Calculated properties

CsCl-type AlPd, Ga_Pd defect, doped with 25% gallium | r²SCAN | lattice constant a 3.079 Å | average of the 8 shortest interatomic distances from the doping site 2.687 Å | per-atom volume change ΔV/V0 2.701 %
Mo2Ta(110) surface (space group P4/mmm), 4.5 Å slab | HISS (remark: doubtful: it includes the strain energy of another functional's geometry) | specific surface energy 3.35 J/m2
FePt2 (space group I4/mmm), (001) surface, 11.3 Å film | MS-B86bl | mean density of states in a window of roughly ±0.2 eV centred on EF 0.667 states/eV per atom | spin polarization near the Fermi level -27.43 % | maximum site-projected spin moment 3.194 μB
Co2Sb3 (space group R-3c) | N12 (remark: doubtful: the average over energy may be far from the value at the Fermi level itself, and can even change the other way) | mean density of states in a window of roughly ±0.4 eV centred on EF 0.702 states/eV per atom
Au2GdSi2 (space group P4/nmm), neutral Si_Au defect (4-fold site), 30-atom host supercell | TASK | mean density of states in a window of roughly ±0.4 eV centred on EF 0.225 states/eV per atom | spin polarization near the Fermi level -0.98 % | total magnetization of the cell 42.46 μB | maximum site-projected spin moment 6.816 μB
wurtzite CdTe, Sn_Te defect, 1 out of 18 | r²SCAN | total magnetization of the cell 2 μB | maximum site-projected spin moment 0.435 μB
RhTa (space group P4/nmm) | r2SCAN+SOC | mean density of states in a window of roughly ±0.4 eV centred on EF 0.829 states/eV per atom
NbW3Se8 (space group Imm2), Fe substituting for W (site 1 of 2), 1 in 6 | vdW-DF (remark: doubtful: it includes the strain energy of another functional's geometry) | substitutional energy 0.75 eV